Calculated properties

Formula & Symmetry & Functional & Electron density of states mass [m_e] & Effective density of conduction states at 300 K [per cm³] & Distance to the next conduction band [eV] & Hole mass [m_e] & Hole density of states mass [m_e] & Effective density of valence states at 300 K [per cm³] \\
\hline
CaAg$_{2}$TiS$_{4}$ & I$\bar{4}$2m & DFT-r2SCAN & 1.1 & 2.7e+19 & 0.47 & 1.2 & 1.8 & 6.2e+19 \\